| crystal | case | functional | remark | result |
|---|---|---|---|---|
| amorphous HfO₂ surface with an OH density of 6.7 nm⁻² | reaction O-[C3H9Si]* + InMe3 → O-InMe2* + [C3H9Si]Me (InMe3 = trimethylindium) at a full inhibitor layer of (dimethylamino)trimethylsilane (bound by SiMe3(NMe2) + H* → SiC3H9* + C2H7N; 2.5 per nm²), simulation cell cross-section 1.19 nm² | r2SCAN+rVV10 | not checked against measurements; from a constrained structure, not a true saddle; one patch of a glass that a learned potential made | ETS relative to the separated reactants 0.97 eV; activation barrier relative to the adsorbed state 1.73 eV |
| amorphous Si₃N₄ with surface densities of 4.3 NH₂ and 4.3 NH per nm² | reaction [C8H17O3P]H* + HfCp(NMe2)3 → [C8H17O3P]Hf(C5H5)(NMe2)2* + HNMe2 (HfCp(NMe2)3 = (cyclopentadienyl)tris(dimethylamido)hafnium) at a full inhibitor layer of octylphosphonic acid (bound by OctPO3H2 + NH2* → PC8H18O3* + NH3; 4.3 per nm²), 1.16 nm² surface unit cell, gas-phase pressure of 10 Pa | transition-state theory on rev-vdW-DF2//r2SCAN+rVV10 | not checked against measurements; from a constrained structure, not a true saddle; its edge-sharing tetrahedra may be unusually reactive; one patch of a glass that a learned potential made; the slab has a lower form; with estimated vibrations | Arrhenius Ea of the reaction from the adsorbed state at 250 °C 5.95 eV; log k (base 10, k in s⁻¹) for the surface reaction from the adsorbed state at 250 °C -46.3; log10 of the reactive uptake coefficient at 250 °C -61.2 |
| disordered RuO2 layer on Ru(0001), with 3.8 OH per nm² (a model of ruthenium's native oxide) | reaction O-H* + Ti(NMe2)4 → O-Ti(NMe2)3* + HNMe2 (Ti(NMe2)4 = tetrakis(dimethylamido)titanium), 1.57 nm² cell | optB88-vdW//r2SCAN+rVV10 | not checked against measurements; its electronic state is in doubt; one patch of a glass that a learned potential made | ΔEr for forming the adsorbed products from the non-interacting reactants -3.39 eV; ΔE, separated reactants → separated products -2.37 eV; energy required to desorb the gaseous product 1.02 eV |
| Ru (101̄0), bare | MoCl5 adsorbed on a full inhibitor layer of (dimethylamino)trimethylsilane (bound by SiMe3(NMe2) → SiC5H14N* + ½ H2; 2.2 per nm²), simulation cell cross-section 0.92 nm² | transition-state theory on rev-vdW-DF2//r2SCAN+rVV10 | not checked against measurements; its electronic state is in doubt; r2SCAN+rVV10's magnetism here may be an artefact; with estimated vibrations | Arrhenius Ea for molecular desorption at 400 °C 5.08 eV; log10(k_des/s⁻¹) for molecular desorption at 250 °C -29.9; log10(k_des/s⁻¹) for molecular desorption at 400 °C -18.9; log10(k_des/s⁻¹) for molecular desorption at 550 °C -12.0 |
| Cu (111), bare | HfCl4 adsorbed on a full inhibitor layer of pinacolborane (bound by HBpin → BC6H12O2* + ½ H2; 2.7 per nm²), less one molecule per cell,, simulation cell cross-section 1.48 nm² | r2SCAN+rVV10 | the inhibitors move aside, over an unknown barrier | shortest distance from the molecule's Hf to the surface's Cu 2.60 angstrom; shortest distance from the molecule's Cl to the surface's Cu 2.43 angstrom; Δz of the precursor's Hf from the undisturbed layer's top heavy atom, positive above it -2.8 angstrom; Bader charge of the adsorbate -0.35 e |
| amorphous MoO₃ with 4.1 × 10¹⁴ OH/cm² (model of Mo native oxide) | tricarbonyl(trimethylenemethane)ruthenium adsorbed on a full inhibitor layer of bis(dimethylamino)dimethylsilane (bound by SiMe2(NMe2)2 + H* → SiC4H12N* + C2H7N; 2.0 per nm²), less one molecule per cell,, simulation cell cross-section 1.46 nm² | r2SCAN+rVV10 | not checked against measurements; one patch of a glass that a learned potential made; the reference layer relaxed to a lower form | non-dissociative adsorption energy (negative if bound) -0.87 eV |
| bare C54 TiSi₂(001) surface | H2O adsorbed on a full inhibitor layer of pyridine (bound by pyridine → C5H4N* + H*; 3.8 per nm²), 1.57 nm² surface unit cell, gas-phase pressure of 10 Pa | transition-state theory on optB88-vdW//r2SCAN+rVV10 | r2SCAN+rVV10 missed its lab check on layers' densities and losses; the slab has a lower form | log10 of the equilibrium fractional coverage of the molecular (non-dissociated) precursor state at 250 °C, ignoring its reactions -8.7 |
| amorphous Ta2O5 with 4.7 OH per nm², carrying the product of Mo(cht)(CO)3 → Mo(cht)(CO)2* + CO | H2 adsorbed, 1.27 nm² cell | r2SCAN+rVV10 | one patch of a glass that a learned potential made; the slab has a lower form | μ_cell(after adsorption) − μ_cell(before adsorption), positive for the positive end outward 0.02 e Å; ZPE correction to E_ads 0.10 eV; harmonic adsorption entropy at 250 °C and 1 bar -96 J/(mol K) |
| clean TiN (100) facet | reaction [C2H4S2]H* + MoO2Cl2 → [C2H4S2]MoO2Cl* + HCl at a full inhibitor layer of 1,2-ethanedithiol (bound by ethanedithiol → C2H5S2* + ½ H2; 3.4 per nm²), 1.78 nm² surface unit cell, gas-phase pressure of 10 Pa | transition-state theory on rev-vdW-DF2//r2SCAN+rVV10 | not checked against measurements; a higher saddle may lie on the way; an unconfirmed saddle; the reference layer relaxed to a lower form; with estimated vibrations | Arrhenius Ea of the reaction from the adsorbed state at 400 °C 0.79 eV; log k (base 10, k in s⁻¹) for the surface reaction from the adsorbed state at 400 °C 7.3; log10 of the reactive uptake coefficient at 400 °C -1.1 |
| Mo (110), bare | reaction Si(OH)(OtBu)3 → Si(OH)(OtBu)2* + OtBu* (Si(OH)(OtBu)3 = tris(tert-butoxy)(hydroxy)silane) at a full inhibitor layer of butanethiol (bound by BuSH → C4H9S* + ½ H2; 5.9 per nm²), less one molecule per cell,, simulation cell cross-section 1.54 nm² | optB88-vdW//r2SCAN+rVV10 | not checked against measurements; a structure isn't fully relaxed; a surface atom is drawn up, over an unknown barrier; from a constrained structure, not a true saddle; the inhibitors move aside, over an unknown barrier | ETS relative to the separated reactants 7.33 eV; activation barrier relative to the adsorbed state 8.37 eV; inhibitor-induced shift in transition-state energy (inhibited minus uninhibited surface, each at its best site) 8.84 eV |
| W (110), bare | Hf(NO3)4 adsorbed on a full inhibitor layer of aniline (bound by aniline → C6H6N* + ½ H2; 2.7 per nm²), simulation cell cross-section 1.48 nm² | transition-state theory on rev-vdW-DF2//r2SCAN+rVV10 | not checked against measurements; the adsorbed precursor is ionized, so this holds only at about one per cell; with estimated vibrations | Arrhenius Ea for molecular desorption at 250 °C 1.01 eV; log10(k_des/s⁻¹) for molecular desorption at 150 °C 5.6; log10(k_des/s⁻¹) for molecular desorption at 250 °C 7.9; log10(k_des/s⁻¹) for molecular desorption at 350 °C 9.5 |
| Si0.5Ge0.5(100)-(2×1), with one H on each dimer atom versus amorphous Si3N4 with 4.3 NH2 and 4.3 NH per nm² | initial uptake of MoF6 with no inhibitor, precursor at 10 Pa | transition-state theory on optB88-vdW//r2SCAN+rVV10 (no better than guessing on published processes) | r2SCAN+rVV10 missed its lab check on sticking probabilities; first steps on ideal surfaces, not a film's selectivity; one patch of a glass that a learned potential made; the limits are for a further step that takes 1 s or no time; the slab has a lower form; this approach missed its lab check on selectivity; uptake on H-terminated SiGe may be too high | lower limit of log10 of the uptake-rate selectivity for H-terminated SiGe over Si₃N₄ at 250 °C -8.0; lower limit of log10 of the uptake-rate selectivity for H-terminated SiGe over Si₃N₄ at 400 °C -5.3; lower limit of log10 of the uptake-rate selectivity for H-terminated SiGe over Si₃N₄ at 550 °C -4.8; upper bound on log₁₀[r_uptake(H-terminated SiGe)/r_uptake(Si₃N₄)] at T = 250 °C -6.2; upper bound on log₁₀[r_uptake(H-terminated SiGe)/r_uptake(Si₃N₄)] at T = 400 °C -4.2; upper bound on log₁₀[r_uptake(H-terminated SiGe)/r_uptake(Si₃N₄)] at T = 550 °C -3.8 |